According to PBE0-D3(BJ) on r2SCAN+rVV10 geometries, one Ar atom in Y<sub>2</sub>O<sub>3</sub> in the amorphous state (at one cell's bottleneck, in a ring of 5 Y and 5 O atoms, centred 1.91 Å from the nearest atom of the undisturbed glass, closest contact Ar to O 2.38 Å) (remark: not checked against measurements; a learned potential made the glass; bonds of the glass change) has an energy barrier for permeation from the gas phase to the highest saddle point on the most favourable path through the glass of 2.94 eV and an E<sub>a</sub> for diffusion (highest transition state on the easiest route through the glass vs. the most stable site) of 2.48 eV. At the PBE0-D3(BJ) on r2SCAN+rVV10 geometries level, one triplet O2 molecule in amorphous CaMgSi2O6 (at one cell's bottleneck, in a ring of 2 Ca, 1 Mg, 4 Si and 7 O atoms, centred 2.2 Å from the nearest atom of the undisturbed glass, closest contact O to O 2.40 Å) (remark: not checked against measurements; a learned potential made the glass; bonds of the glass change; the search can miss sites where the gas takes an electron or reacts) shows an energy barrier for permeation from the gas phase to the highest saddle point on the most favourable path through the glass of 1.55 eV and an E<sub>a</sub> for diffusion (highest transition state on the easiest route through the glass vs. the most stable site) of 1.71 eV.